Calculated properties

N6 Ta5 in P6$_3$/mcm, point defect Mn$_\text{N}$
functional: PBEsol on r²SCAN geometries
remark: a structure wasn't relaxed in its final electronic state
local magnetic moment on Mn: 0 μ_B